At the LAK on r2SCAN geometries level, an O atom (bonded to 3 In; 2.58 Å from the defect) at an O vacancy holding one H (charge -1; as H on metal; the missing O was bonded to 1 In, 1 Ga and 1 Zn; nearest metals Ga at 1.4 Å, In at 1.7 Å, Zn at 2.2 Å, Zn at 3.3 Å and In at 3.5 Å) in a-InGaZnO₄ (remark: such values missed their lab check; a learned potential made the glass; metals trap two of the electrons, and in HSE06 such forms are almost never as stable as charge +1) shows a C_Q(¹⁷O) of 4.89 MHz.